DFT results

When VRh₃(110) on top of AlN(112̄0) is calculated with r2SCAN+rVV10, the minimum atom–atom distance between film and substrate is 1.85 Å and the interfacial dipole is 0.336 eV.
We ran r2SCAN+rVV10 on Os(101̄1) on top of 6H SiC(101̄0) and found that its minimum atom–atom distance between film and substrate is 1.97 Å and its interfacial dipole is 0.342 eV.
When TmMg(100) on top of SrO(100), coincidence cell 2 is calculated with r2SCAN+rVV10, the minimum atom–atom distance between film and substrate is 2.20 Å and the interfacial dipole is 2.77 eV.
When HfH₂(112) on top of AlN(101̄0), coincidence cell 2 is calculated with r2SCAN+rVV10, the minimum atom–atom distance between film and substrate is 2.12 Å and the interfacial dipole is 0.324 eV.